Simulation summary

PBEsol+DMFT predicts that the palladium aluminum oxide PdAlO2 (space group P6_3/mmc) has a computed bandgap energy of 0.00 eV.
HSE06 hybrid DFT predicts that Pd2Cd5Cu (space group Cmmm) (on the lattice of Pd2Cd5Au) has a computed bandgap energy of 0.00 eV.
r2SCAN+D3(BJ)-ATM predicts that MgAl2O4 (space group Cmcm) (+1.5% uniaxial strain along [100]) has a computed bandgap energy of 6.08 eV.
HISS predicts that the lanthanum aluminum oxide La6Al2O (space group Fm-3m) (+1.5% strain along [110], no Poisson relaxation) has a computed bandgap energy of 0.00 eV.